Computed values

1. vanadium ditelluride (VTe$_{2}$) in P$\bar{3}$m1: DFT-HSE06 magnetic moment per atom 0.52 μ_B/atom
2. SrLi$_{2}$Na$_{2}$P$_{2}$ in R$\bar{3}$m: PET-OMAD-S (machine-learned potential) V/N 20.5 Å^3/atom
3. SnZrNbWS$_{8}$ in P$\bar{1}$: DFT-HSE06 θ$_{D}$ from elastic constants 294.8 K
4. As$_{2}$S$_{2}$Te in R3m: rVV10 lowest ω$_{opt}$(Γ) (< 0 if imaginary) -63.26 cm⁻¹
5. Sn$_{2}$Cu$_{2}$Ca in C2/m: DFT (LDA) DOS within ~0.2 eV of E$_{F}$ 0.363 states/eV per atom, VRH shear modulus G 31.65 GPa, modulus of elasticity (Hill average) 83.18 GPa, Poisson's ratio (Voigt–Reuss–Hill average) 0.314, longitudinal sound speed in the polycrystalline material 4.176 km s⁻¹, v$_{t}$ (polycrystal) 2.174 km s⁻¹
6. MoPt2-type VPt2 in Immm, -1.5% biaxial strain in the (010) plane: PET-OMAD-S (machine-learned potential) (remark: without LO-TO splitting) highest Γ-point phonon frequency 240 cm⁻¹
7. SnSrF$_{6}$ in P312: HSE06+BSE binding energy of the lowest Q = 0 exciton 2.935 eV, energy of the first bright exciton 5.524 eV, refractive index at 589 nm including excitonic effects 1.493
8. GeSn9 in R3m: GFN1-xTB (tight binding) bulk modulus K 59 GPa
9. WTa$_{2}$SiC$_{4}$ in P3m1, biaxial ε$_{∥}$ = +1.6%, (0001) plane: MACE-MPA-0 (machine-learned potential) V/N 13.0 Å^3/atom
10. BiIn$_{2}$SbS$_{6}$ in Pmn2$_{1}$, biaxial ε$_{∥}$ = +1.5%, (100) plane: RS-DDH theoretical minimum direct energy gap 2.596 eV
11. WC-type hafnium monosulfide: r2SCAN+rVV10 DOS within ~0.2 eV of E$_{F}$ 0.064 states/eV per atom
12. AlCuZn$_{2}$ in Cmmm: DFT-r2SCAN electron-phonon coupling constant λ 0.385, electron mean free path at 300 K 14.49 nm
13. As1 Na1 O1 Sr2 in P4/mmm: DFT-HSE06 ΔE$_{f}$ -1.67 eV atom⁻¹
14. TiNaRbO$_{3}$ in Cmcm: DFT-PBEsol V/N 14.8 Å^3/atom
15. Sc3AuIn2 in P4/mmm: PBEsol+SOC DOS within ~0.2 eV of E$_{F}$ 0.868 states/eV per atom
16. BiNbO$_{5}$ in P4/n: r2SCAN+rVV10 harmonic mean of the directional hole effective masses 2.768 m_e
17. Fe2CoSn in F-43m: DFT-r2SCAN lowest ω$_{opt}$(Γ) (< 0 if imaginary) 182.5 cm⁻¹
18. HfPt2Cu in P4/mmm: DFT-PBEsol (remark: without LO-TO splitting) highest Γ-point phonon frequency 179 cm⁻¹
19. AlGa$_{2}$InAs$_{4}$ in Pmm2: r2SCANh theoretical bandgap energy 1.36 eV
20. Mo$_{5}$Ti$_{3}$ in C2: HSEsol theoretical bandgap energy 0.00 eV
21. Cs2 O5 S1 Se1 in P1: DFT-PBEsol (remark: without LO-TO splitting) highest Γ-point phonon frequency 1079 cm⁻¹
22. YCuAs in P-6m2: DFT-r2SCAN V/N 18.9 Å^3/atom
23. Ge3SnC4 in Pm: DFT-PBEsol (remark: without LO-TO splitting) highest Γ-point phonon frequency 1113 cm⁻¹
24. ZrAl$_{2}$O$_{5}$ in Cmcm, biaxial ε$_{∥}$ = -0.5%, (001) plane: DFT-r2SCAN (remark: without LO-TO splitting) highest Γ-point phonon frequency 861 cm⁻¹